Simulation summary

1. Sc2HfLi in P4/mmm: MACE-MPA-0 (machine-learned potential) formation energy 0.06 eV per atom
2. TiV2CN2 in P3m1: r2SCAN+rVV10 formation energy -1.05 eV per atom
3. ordered CdS0.25Te0.75 in Cm: DFT-r2SCAN (remark: without LO-TO splitting) highest zone-center phonon 256 cm⁻¹
4. FeMo5Ge2 in P-4m2: r2SCAN+rVV10 magnetic moment 0.32 μB per atom
5. CuInTe2 in I-42d: r2SCAN+rVV10 (remark: doubtful: it includes the strain energy of another functional's geometry) formation energy -0.34 eV per atom; vs measured: formation enthalpy = -107.1 kJ/mol
6. SrHSI in P63mc: PET-OMat-S (machine-learned potential) volume 30.8 Å³ per atom
7. Al2BAs3 in I-4m2, -1.5% biaxial strain in the (001) plane: SCAN+rVV10 volume 19.2 Å³ per atom
8. Pb4MgS5 in R-3m: DFT-HSE06 formation energy -0.73 eV per atom
9. Ag2Cu5Al in I4/mmm: MACE-MPA-0 (machine-learned potential) formation energy 0.01 eV per atom
10. Ni2Bi in Fd-3m: DFT-HSE06 bulk modulus 113 GPa
11. Cu5Sn in F-43m: DFT-PBEsol formation energy 0.05 eV per atom
12. FrTlInCl3 in Cmmm: DFT-r2SCAN mean distance from In to its 6 nearest neighbours 3.308 Å
13. FrCsKLaI6 in F-43m: SG4 highest zone-centre vibration of the computed cell 144.6 cm⁻¹
14. Li2IrSb in F-43m: WC formation energy -0.42 eV per atom
15. Li2TlPO4 in I-42m: GAM (remark: without LO-TO splitting) highest zone-center phonon 953 cm⁻¹
16. YPd2Al3 in P6/mmm, biaxially strained by +1.5% in the (10-10) plane: DFT-HSE06 (remark: without LO-TO splitting) highest zone-center phonon 432 cm⁻¹
17. Sr2Na2NiO2Se2 in I4/mmm: DFT-r2SCAN (remark: doubtful) formation energy -1.77 eV per atom
18. ordered Zn0.5Cd0.5S in I-42d: MACE-MPA-0 (machine-learned potential) formation energy -0.72 eV per atom
19. Sc2IrGa in Fm-3m: DFT-PBEsol elastic constant C44 65.79 GPa, Poisson's ratio (Hill average) 0.328, longitudinal speed of sound in a polycrystal 4.832 km/s, transverse speed of sound in a polycrystal 2.444 km/s, elastic Debye temperature 316.1 K
20. CsI2 in C2/m: DFT-PBEsol static dielectric constant 10.9
21. ordered InAs0.8Sb0.2 in R3m, under uniaxial strain of +0.75% in the [11-20] direction: DFT-r2SCAN lattice constant c 53.67 Å, density 5.528 g/cm³, mean distance to the nearest neighbour 2.661 Å, shortest distance from In to its first shell of neighbours 2.636 Å, longest distance from In to its first shell of neighbours 2.832 Å, mean transverse strain -0.229 %
22. ordered Cs2Se0.5S2.5 in Cm: DFT-PBEsol (remark: doubtful) static dielectric constant 8.2
23. MgTiCu4 in Cmmm: r2SCAN+SOC volume 13.3 Å³ per atom
24. BaCa2SeO6 in R-3, biaxially strained by +1% in the (0001) plane: PBE0 computed smallest direct gap 5.632 eV, energy relative to the unstrained cell 2.114 meV/atom, mean in-plane stress, positive in tension 2.350 GPa